TiPt5Ga (P4/mmm) | r²SCAN | bulk modulus B: 217 GPa
Ta4C2N (R-3m) | PBEsol | bulk modulus B: 298 GPa
La(HCO2)3 (R3m) | r2SCAN+rVV10 | bulk modulus B: 80 GPa
LiAcS2 (P21/c) | r2SCAN+rVV10 | bulk modulus B: 55 GPa